First-principles data

[r2SCAN+rVV10] La2GeI2 [No. 164], sheet, 1-layer-thick film: cleavage energy = 0.20 J/m2